Computed values

rVV10 predicts that ordered TiS0.5Se1.5 (Pm) (ε = +3% along [100], all other strain components zero) (remark: without LO-TO splitting) has a highest zone-center phonon frequency of 326 cm⁻¹.